Computed values

hybrid DFT (HSE06) gives N on O's site next to N on O's site in monoclinic ZrO2 [P21/c] (charge +3, spin 1/2, on the O site with 3 Zr at a mean 2.09 Å and the O site with 3 Zr at a mean 2.09 Å, about C1 symmetry) a total spin population on the N atoms of 0.78 electrons, a total spin population on the O atoms of 0.11 electrons and a total spin population on the Zr atoms of 0.11 electrons.